Computed values

* B4Ir3Pr2Rh3 (P6/mmm, no. 191): r2SCAN+rVV10 current spin polarization (I_maj − I_min)/(I_maj + I_min) 0.0 %, r.m.s. velocity on the Fermi surface 4.83 10⁵ m/s, min. plasma freq. over all directions 2.82 eV, electron mean free path–resistivity product λρ_0 13.2 10⁻¹⁶ Ω m², ρ_0λ along the optimal transport axis 6.3 10⁻¹⁶ Ω m², worst-axis ρλ product 28.8 10⁻¹⁶ Ω m²
* Ho2TiO5 (Pnma): r²SCAN (remark: 4f moments left out) total magnetic moment per atom 0.00 μB per atom